Calculated properties

crystal  case  method  remark  result
clean, 2×1-reconstructed (001) face of silicon  gain peak (mostly the symmetric Si-H stretch of SiH2 bonded to Si) in the infrared difference spectrum (after less before, reacting groups only, field normal to the surface, 20 cm-1 line width) of the step Si2H6(g) → Si2H5* + H* (at the two atoms of one dimer (bare Si and bare Ge)), 2.4 nm² per periodic cell  r2SCAN+rVV10  the product may have lower forms  harmonic frequency 2185 cm-1
ZrO2:Y,Ga (P21/c monoclinic), Y on 6.25% and Ga on 6.25% of cation sites, compensating vacancies on 3.12% of O sites  cell and ions relaxed to zero stress, single Zr28Y2Ga2O62 SQS cell  r2SCAN+rVV10  -  mean Bader net atomic charge on yttrium 2.24 e; mean Bader net atomic charge on zirconium 2.68 e; mean Bader net atomic charge on gallium 2.00 e; mean Bader net atomic charge on oxygen -1.34 e
the intermediate in the aqueous oxidation of the Si-C bond of Si(OH)3-CH2SiH3 (a cluster model of SiC or SiCO) by H2O2 with F⁻  3 further explicit waters, etchant at 1 mol/L, its parts already together, multistep oxidation; at this point: adduct  ωB97M-V/SMD//B3LYP-D4  -  Wiberg bond order (WBO) of the silicon–carbon bond to the leaving group 0.73; IAO partial charge of the central Si 1.77 e; leaving C atom charge (IAO) -1.11 e
neutral Ti atom interacting with a neutral Ni atom in vacuum  lowest state found, E(AB) − E(A) − E(B)  scalar-relativistic Hartree-Fock  not checked against measurements  pair potential V(r) at r = 0.5 Å 1089.5 eV; pair potential V(r) at r = 0.6 Å 553.3 eV; pair potential V(r) at r = 0.7 Å 301.9 eV; pair potential V(r) at r = 0.8 Å 176.6 eV; pair potential V(r) at r = 0.9 Å 108.2 eV; pair potential V(r) at r = 1 Å 67.52 eV
low-density a-InGaZnO4 model with ρ = 5.53 g·cm⁻³  O atom (bonded to 2 In and 2 Zn at 1.96 to 2.30 Å), quenched, defect-free, sample ID 7  r2SCAN with semicore states  such values missed their lab check; a learned potential made the glass  ¹⁷O QCC (C_Q) -2.17 MHz
Ta4 cluster on Ru(0001)  most favorable adsorption geometry found, cluster unreacted with the surface  r2SCAN+rVV10  this method missed its lab check  per-atom dissociation energy of the supported cluster into isolated adatoms -0.12 eV; adatom detachment energy (one atom, final state an isolated adatom) -0.21 eV; formation energy per atom relative to the bulk metal 0.37 eV; per-atom atomisation energy of the adsorbed cluster into gas-phase atoms, leaving the clean slab 7.93 eV; energy to split into supported clusters of 2 and 2 atoms -0.06 eV
the gas-phase reaction Sn(dmamp)2 → Sn(dmamp) + dmamp  dmamp: 1-dimethylamino-2-methyl-2-propoxo  a collision-limit estimate on ωB97M(2)//PBE0-D3(BJ)  not checked against measurements  log₁₀ of the upper-bound high-pressure-limit rate coefficient in s⁻¹ at 200 °C -22.7; log₁₀ of the upper-bound high-pressure-limit rate coefficient in s⁻¹ at 300 °C -14.9; log₁₀ of the upper-bound high-pressure-limit rate coefficient in s⁻¹ at 400 °C -9.4
rocksalt-structured AlN with 16.7% of its cation sites taken by Mg and 16.7% by Hf  cell and ions relaxed to zero stress, single Al32Mg8Hf8N48 SQS cell  DFT-r2SCAN  the same calculation in r2SCAN+rVV10 missed its lab check  energy referenced to the wurtzite polymorph 161.0 meV per formula unit